Calculations on Y3TiNi8 (R3m) with r2SCAN meta-GGA yield a formation energy of -0.32 eV per atom.
With r²SCAN+rVV10, we obtain for RbNaPuBr6 (P-31c) an energy above hull of 27 meV/atom, a cohesive energy of 3.35 eV/atom, a density of 4.12 g/cm³ and a formation energy with spin-orbit coupling of -1.739 eV/atom.
With r²SCAN+U, we obtain for CsAcMo2O7 (P4/mmm) a volume of 15.5 Å³ per atom.
Calculations on Ce2Hf2O7 (Fd-3m) with r²SCAN+U yield a mean Bader charge (Ce) of 2.16 e, a mean Bader charge (Hf) of 2.72 e and a mean Bader charge (O) of -1.40 e.
With r²SCAN+U shifted to the HSE06 gap, we obtain for Cs2KFeF6 (Fm-3m) an onset of direct absorption at 10 per μm of 6.62 eV, a direct absorption at 589 nm of 0.00 per μm and an efficiency of an ideal solar cell 0.5 μm thick by direct absorption of 0.0 %.
With r2SCAN meta-GGA, we obtain for Cu3Rh3Se8 (R-3m) an electrons per atom (filled shells, Cu 3d) of 9.6, a band centre from the Fermi level (filled shells, Cu 3d) of -2.88 eV, an electrons per atom (filled shells, Rh 4d) of 7.9, a band centre from the Fermi level (filled shells, Rh 4d) of -2.68 eV, an electrons per atom (filled shells, Se 4p) of 4.4 and a band centre from the Fermi level (filled shells, Se 4p) of -3.56 eV.
Calculations on SrCa3Ni2 (C2/m) with r²SCAN+rVV10 yield a log moment slope with log volume of 2.00 and a hydrostatic bulk modulus of 20.8 GPa.
Calculations on V2RuGa (F-43m) with r2SCAN meta-GGA yield an interband ε2 (0.5 eV) of 1.8, an interband ε2 (0.75 eV) of 1.0, an interband ε2 (1 eV) of 5.0, an interband ε2 (1.25 eV) of 26, an interband ε2 (1.5 eV) of 33 and an interband ε2 (2 eV) of 37.
Calculations on cubic sodium molybdate with r2SCAN meta-GGA yield a bulk modulus of 60 GPa.
Calculations on Pr2Fe2O3Se2 (I4/mmm) with r2SCAN meta-GGA yield a volume of 17.1 Å³ per atom.
Calculations on Mg2AuZn (Cmcm) with r2SCAN meta-GGA yield a mean Bader basin volume (Mg) of 6.7 Å³, a mean Bader basin volume (Au) of 37.3 Å³ and a mean Bader basin volume (Zn) of 20.9 Å³.
With r2SCAN meta-GGA, we obtain for Sc2Ni3Zn2 (R-3m) a colour CIELAB (L*) of 77, a colour CIELAB (a*) of -1, a colour CIELAB (b*) of 7 and a colour CIELAB (C*) of 7.
Calculations on TlAuPaTe3 (P21/m) with r²SCAN+rVV10 yield an electron effective mass of 6.60 electron masses.
With r2SCAN meta-GGA, we obtain for Ba2Mg3In5 (P-4m2) a reflectance (450 nm) of 53 %, a reflectance (550 nm) of 55 %, a reflectance (633 nm) of 58 % and a reflectance (650 nm) of 59 %.
Calculations on Na3ScRh2O6 (C2/m) with HSE06 hybrid DFT yield a theoretical least direct gap of 3.56 eV and a theoretical band gap with spin-orbit coupling of 3.51 eV.
Calculations on Sr2InTiS5 (Cmc21) with r2SCAN meta-GGA yield a mean Bader charge (Sr) of 1.56 e, a mean Bader charge (In) of 1.32 e, a mean Bader charge (Ti) of 1.70 e and a mean Bader charge (S) of -1.23 e.